{"compound": "N(ads) on bare Cu(110), atomic adsorption", "system": "adsorbate density 0.93 nm^-2", "method": "r2SCAN+rVV10", "shortest bond from adsorbate N to surface Cu [Å]": 1.94}